Formula & Case & Method & Remark & Mean ICOHP of the N–Ni bonds of added N with 2 Ni and 2 Si neighbors [eV] & ⟨ICOBI⟩_N–Ni bond order for added N with 2 Ni and 2 Si neighbours & ⟨ICOHP⟩_N–Si for added N bonded to 2 Ni and 2 Si [eV] & Mean N-Si bond order ICOBI for added N bonded to 2 Ni and 2 Si \\
\hline
NiSi(010) (Pnma, b < a and b < c) with 7.1 N atoms per nm² adsorbed on the clean surface & 1.13 nm² supercell & r2SCAN+rVV10 & a rebuilt layer, which a real surface needn't reach; from a provisional projection; the starting surface has a lower form & -1.59 & 0.22 & -8.66 & 0.90 \\